Compound & Symmetry & Method & Theoretical bandgap energy [eV] \\
\hline
K$_{2}$YTlI$_{6}$ (potassium yttrium thallium iodide) & R3 & DFT-HSE06 & 3.9 \\